Computed values

Q: What does LDA give for Rb2InAlS4 (P2/m)?
A: The calculated smallest direct gap is 1.873 eV.

Q: What does MACE-MPA-0+D3(BJ) (machine-learned potential) give for NaLi7O4 (Imm2) (remark: doubtful: the cell and its end members may not have kept one structure)?
A: The ΔH_mix relative to Li2O (P42/mnm) and Na2O (P42/mnm) is 28.43 meV per atom.